Simulation summary

formula & system & functional & remark & HR factor, q = 0, starting at the q = -1 geometry & effective phonon energy at charge 0, 0/-1 configuration coordinate [meV] & HR factor, q = -1, starting at the q = 0 geometry & effective phonon energy at charge -1, 0/-1 configuration coordinate [meV] & full width at half maximum of the emission band at 0 K for electron capture at charge 0 [eV] \\
\hline
α-quartz SiO₂ & C at the Si position neighboring Al at the Si position, total magnetic moment 1 μB for q = 0 and 0 μB for q = -1 & DD-r2SCAN & one vibration describes it poorly; such values missed their lab check & 66 & 30 & 36 & 70 & 0.53 \\